Sc3MnZn2 (P4/mmm) by r2SCAN -> worst-axis resistivity scaling figure of merit ρ_0 × λ 36.0 ×10⁻¹⁶ Ω m²
SrPdAg₂In (Imm2) by r2SCAN -> worst-axis resistivity scaling figure of merit ρ_0 × λ 16.8 ×10⁻¹⁶ Ω m²
Pt3Tl2 (P63/mmc) by r2SCAN -> worst-axis resistivity scaling figure of merit ρ_0 × λ 96.0 ×10⁻¹⁶ Ω m²
Sc₂IrSn (P4/mmm) by r2SCAN -> worst-axis resistivity scaling figure of merit ρ_0 × λ 18.5 ×10⁻¹⁶ Ω m²
Sc₄PtZn₃ (P4/mmm) by r2SCAN -> worst-axis resistivity scaling figure of merit ρ_0 × λ 15.1 ×10⁻¹⁶ Ω m²
Mg₈Pd₂Au (C2/m) by r2SCAN -> worst-axis resistivity scaling figure of merit ρ_0 × λ 15.4 ×10⁻¹⁶ Ω m²
RhRuNbO₆ (P3̄1c) by r2SCAN -> worst-axis resistivity scaling figure of merit ρ_0 × λ 52.9 ×10⁻¹⁶ Ω m², spin polarization of the current -100 %
V₂Ni₅Pt₅ (C2/m) by r2SCAN -> worst-axis resistivity scaling figure of merit ρ_0 × λ 17.7 ×10⁻¹⁶ Ω m², spin polarization of the current 6 %
Sr2Rh3AgSb4 (P-4m2) by r2SCAN -> worst-axis resistivity scaling figure of merit ρ_0 × λ 30.5 ×10⁻¹⁶ Ω m²
ordered Hf₀.₅Ti₀.₅CoIrZn (P4̄m2) by r2SCAN -> worst-axis resistivity scaling figure of merit ρ_0 × λ 43.0 ×10⁻¹⁶ Ω m²
ZrZnIn2 (P4/mmm) by r2SCAN -> worst-axis resistivity scaling figure of merit ρ_0 × λ 17.8 ×10⁻¹⁶ Ω m²
Mg₁₆Al₁₂Si (Cm) by r2SCAN -> worst-axis resistivity scaling figure of merit ρ_0 × λ 23.4 ×10⁻¹⁶ Ω m²